Simulation summary

Within r²SCAN, the (11-20) surface of Mn4GeSi3 in R3, rhombohedral is found to have a specific surface energy of 1.56 J m-2.